Simulation summary

| Compound | Symmetry | System | Method | Remark | Result | experimental value |
|---|---|---|---|---|---|---|
| InAgO | #67 | - | GGA-PBE | - | density of states within about 0.2 eV of the Fermi level 0.062 states/eV per atom | - |
| Si₂GeSn | #160 | +3% [112̄0]/[0001] shear strain | GGA-PBEsol | - | density of states within about 0.2 eV of the Fermi level 0.073 states/eV per atom; energy relative to the unstrained cell 2.518 meV/atom; shear stress 1.121 GPa | - |
| rock-salt VN | Fm-3m | - | GGA-PBEsol | - | density of states within about 0.2 eV of the Fermi level 0.818 states/eV per atom; mean Fermi velocity 4.547 10⁵ m/s | - |
| Pb2NbSnO6 | I4/m | - | TPSS | - | density of states within about 0.2 eV of the Fermi level 0.546 states/eV per atom | - |
| RbSn₂PCl₆ | #123 | - | GGA-PBE | - | density of states within about 0.2 eV of the Fermi level 1.536 states/eV per atom | - |
| PtPdNi₂Si₄ | #6 | (010) in-plane biaxial strain of +2%, no out-of-plane cell relaxation | DFT-LDA | - | density of states within about 0.2 eV of the Fermi level 0.336 states/eV per atom; energy relative to the unstrained cell 12.59 meV/atom; mean in-plane stress, positive in tension 7.632 GPa | - |
| Sr2TiIrS6 | I4/m | - | DFT-LDA | - | density of states within about 0.2 eV of the Fermi level 0.446 states/eV per atom | - |
| Pd₃Zn | #166 | with the lattice vectors of Cu₃Zn | MS2 | - | density of states within about 0.2 eV of the Fermi level 0.668 states/eV per atom; mean Fermi velocity 4.964 10⁵ m/s | - |
| AgRu₃ | #221 | - | GGA-PBEsol | - | density of states within about 0.2 eV of the Fermi level 1.462 states/eV per atom; mean Fermi velocity 3.450 10⁵ m/s; spin polarisation near the Fermi level 17.36 %; shear modulus (Hill average) 120.5 GPa; Young's modulus (Hill average) 313.8 GPa; elastic constant C11 387.6 GPa | - |
| HfMoN₂ | #164 | (0001) biaxial strain, ε = -1% | GGA-PBEsol | doubtful | density of states within about 0.2 eV of the Fermi level 0.236 states/eV per atom | - |
| PdCo | #164 | - | GGA-PBEsol | - | density of states within about 0.2 eV of the Fermi level 0.863 states/eV per atom; mean Fermi velocity 3.720 10⁵ m/s; spin polarisation near the Fermi level -57.33 %; largest spin moment on one atom 1.903 μB | PdCo (phase not stated): ordered moment = 2 μB (for Co, neutron diffraction) |
| Ta₂NbSi₆ | #21 | - | r²SCAN | - | density of states within about 0.2 eV of the Fermi level 0.322 states/eV per atom | - |